DFT results

compound	space group	system	method	remark	result
ferroelectric orthorhombic hafnia	-	carbon–magnesium defect pair (C<sub>O</sub>–Mg<sub>Hf</sub>), charge +4, at a 4-fold site of O, C1 symmetry, local vibrational mode: the highest of 4, mainly a stretch of O-C	PBEsol at r2SCAN's lattice	its lab check passed, but had no case like this	harm. freq. 1467 1/cm
ScI<sub>3</sub> adsorbed on (111)-oriented, Al/Sc-terminated Al<sub>3</sub>Sc after prior adsorption of 5.2 C<sub>2</sub>H<sub>5</sub> per nm²	-	1.16 nm² cell	optB88-vdW//rev-vdW-DF2	the same calculation in rev-vdW-DF2 missed its lab check on clean surfaces	E<sub>ads</sub> (negative if bound) -1.59 eV
amorphous InGaZnO<sub>4</sub> surface at a coverage of 6.9 OH per nm²	-	Mo atom (in a molecule with no bond to the surface; bonded to 6 C) of intact adsorbed Mo(CO)6, coverage 0.86 per nm²	PBEsol ΔSCF on r2SCAN+rVV10 geometries	its lab check passed, but had no case like this; one small patch, and a learned potential made the glass; the surface is metastable, as it has a lower form; its calibration, in a metal, may not carry over; less sure for a transition metal in a compound	Mo 3d5/2 binding energy (referenced to the vacuum level of the adsorbate-free surface, calibrated to one measured line) 233.56 eV
ZrSiO4	I41/amd	La on Zr's site next to interstitial H, charge +2, spin 1, about C1 symmetry, nucleus: Zr with 8 O at 2.05 to 2.31 Å, 8.31 Å from the atom with the most spin	r2SCAN on HSE06 geometries	the defect's images may have set the spin's place; the isotropic part lacks core polarization; in a test radical the isotropic part was over 25% off the all-electron value	Zr-91 spin-dipolar hyperfine constant A<sub>dip</sub> (A∥ = A<sub>iso</sub> + 2A_dip) -0.18 MHz
non-attaching electron-impact ion-pair formation Pt(CO)<sub>2</sub>(thf) → Pt(CO)<sub>2</sub>⁻ + THF⁺ in the gas phase	-	thf: tetrahydrofuran	r2SCAN-D4//ωB97X-D3(BJ)	not checked against measurements	thermochemical threshold at 0 K 8.17 eV
bare (110) surface of NiAl	-	ordered monolayer of the thiol C11H24OS (R-SH → RS* + ½ H2, R = 11-hydroxyundecyl), 3.46 molecules per nm², 2 per cell	r2SCAN+rVV10 on rev-vdW-DF2 geometries	this kind of calculation missed its lab check; such changes were mostly too negative	ΔΦ -1.62 eV
hydroxylated rutile SnO2(110), with 4.7 terminal OH and 4.7 bridging OH per nm²	-	reaction O-H* + Sn(iPr)(NMe2)3 → O-Sn(iPr)(NMe2)2* + HNMe2 (first ligand exchange), 1.29 nm² cell	HSE06-D3(BJ)//r2SCAN+rVV10	not checked against measurements; sensitive to the slab's thickness	adsorption energy of the reactant before it reacts (negative values mean binding) -1.20 eV; ΔE<sub>rxn</sub> from the separated reactants to the separated products, at the most favourable site found -1.32 eV
oxidative addition reaction Ru(CO)<sub>4</sub> + H<sub>2</sub>S → RuH(SH)(CO)<sub>4</sub> in the gas phase	-	-	ωB97X-D3(BJ)	-	Ru Hirshfeld charge (product) 0.23 e
amorphous 1:3:6 indium-gallium-zinc oxide	-	interstitial H (charge 0; as H on metal; nearest metals Zn at 1.7 Å, Zn at 1.7 Å, Zn at 2.8 Å, Zn at 3.0 Å and Zn at 3.1 Å)	HSE	not checked against measurements; a learned potential made the glass; the structure isn't a minimum in HSE06	−U/2 with U = E(q+1) + E(q−1) − 2E(q), positive if this form is never stable, counting only the hydride at -1 2.27 eV
gas-phase Ir(acac)(CO)<sub>2</sub> + HBr → IrBr(CO)<sub>2</sub> + Hacac	-	Hacac: acetylacetone (enol), acac: acetylacetonate	ωB97X-D3(BJ)	-	interatomic distance R(Ir-Br) of the newly created bond in the first product 2.36 Å; MBO(Ir–Br) for the new bond in the first product 0.99; partial atomic charge (Hirshfeld) on Ir in product 1 0.09 e; d(H–O) of the new bond in the second product 1.01 Å; H–O Mayer bond order in the second product (new bond) 0.86
rhombohedral LaAlO3	R-3c	Li on La's site	r²SCAN	-	Li–O nearest-neighbour bond length for charge 0 2.11 Å; distance of the Li atom from the lattice site, charge 0 0.52 Å; Li–O nearest-neighbour bond length for charge -1 2.10 Å; distance of the Li atom from the lattice site, charge -1 0.77 Å; Li–O nearest-neighbour bond length for charge -2 2.15 Å; distance of the Li atom from the lattice site, charge -2 0.56 Å
selenium-doped SnO<sub>2</sub> (space group P42/mnm) with 4.17% of the tin substituted (1.1×10²¹ dopant atoms/cm³)	-	periodic array of neutral dopants, at the undoped r2SCAN lattice, no spin-orbit coupling	TASK on r2SCAN geometries	not checked against measurements; one dopant per cell can't show mixed charge states	no. of free carriers per dopant (host conduction or valence band) 0.00
MgO	Fm-3m	B on Mg's site next to Ga on Mg's site, charge 0, Cs symmetry, local vibrational mode: the highest of 3, an asymmetric O-B-O stretch	RPBE at r2SCAN's lattice	its lab check passed, but had no case like this	harm. freq. 1247 1/cm
4H-silicon carbide	-	boron–chlorine defect pair (B<sub>Si</sub>–Cl<sub>C</sub>), 4H polytype, charge +1, spin 1/2, on the hexagonal site of C and the quasi-cubic site of Si, about C1 symmetry, nucleus: Si with 4 C at 1.87 to 1.90 Å, 3.14 Å from the atom with the most spin	r2SCAN on HSE06 geometries	-	Voronoi atomic spin population ρ 0.013 electrons
complex of one nitrogen vacancy and 2 hydrogen atoms near the interface of Si<sub>3</sub>N<sub>4</sub> on Si(001)	-	3.7 Å into the amorphous Si3N4 from interface 1	r²SCAN	one site in one model; one charge is only metastable; the glass itself may hold the carrier; the defect moves or rebonds away from this site; the same calculation in HSE06 missed its lab check	0/-1 trap level above the silicon valence band edge -0.48 eV
transfer of CH<sub>3</sub> from Al(acac)(CH<sub>3</sub>)* to the surface, forming Al(acac)* and CH<sub>3</sub>*, on Ru(10-11)	-	acac: acetylacetonate	RPBE//rev-vdW-DF2	this method puts whole depositions too far uphill	ΔE<sub>rxn</sub> (species adsorbed separately) 0.36 eV